Calculated properties

AlAs [F-43m, #216], Al PKA, bonded to 4 As, 144-atom cell at 0 K, kicked along [-1 -0.72 0.65], 11° from pointing at a bonded neighbour, on a line that passes 0.5 Å from the As atom 2.4 Å ahead; r2SCAN molecular dynamics; greatest distance of the primary recoil atom from its original site for an initial kinetic energy of 20.6 eV: 4.79 Å; greatest distance of the primary recoil atom from its original site for an initial kinetic energy of 22.6 eV: 2.90 Å; greatest distance of the primary recoil atom from its original site for an initial kinetic energy of 24.8 eV: 3.00 Å